First-principles data

HSE gives a neutral vacancy on the Zr sublattice (5-fold site) in Pd<sub>4</sub>Zr<sub>2</sub>HfAs<sub>4</sub> (P1, #1) (supercell of 33 atoms) an electronic density of states near the Fermi level (within about 0.4 eV) of 0.281 states/eV per atom.